DFT results

At the r2SCAN level, ordered Cd0.8Hg0.2S0.2Te0.8 [R3m, rhombohedral] (remark: without LO-TO splitting) shows a top optical phonon of 265 cm⁻¹.
At the r2SCAN level, AuHg2AlS4 [I-42m] (remark: without LO-TO splitting) shows a top optical phonon of 414 cm⁻¹.